DFT results

Rb2Hg2SnI4 (I4/mmm, No. 139) was studied in PBEsol, where its atomic volume equals 38.2 A^3/atom.
The (0001) surface of RhZn2Ga (P63/mmc) (4.0 Å film) was studied in PBEsol, where its specific surface energy equals 1.29 J m-2.
ScZr2Ni2 (100) (P4/mbm, No. 127) (3.6 Å thick layer) was studied in HSE06, where its electronic density of states near the Fermi level (within about 0.2 eV) equals 0.791 states/eV per atom.
Within r²SCAN, PbCd3S4 (010) (Cm, No. 8) (6.3 Å thick layer) is found to have an ionisation energy of 5.37 eV.